When C15 NbCr2 (Fd-3m) (+3% biaxial strain in the (001) plane, other dimensions held) is calculated with DFT-PBE, the DOS within ~0.2 eV of E_F is 1.147 states/eV per atom, the elastic strain energy is 33.77 meV atom⁻¹ and the average in-plane stress (tensile positive) is 12.84 GPa. We ran DFT-PBE on TiMoCo6 (P-6m2) (remark: doubtful: the average over energy may be far from the value at the Fermi level itself, and can even change the other way) and found that its DOS within ~0.2 eV of E_F is 0.996 states/eV per atom.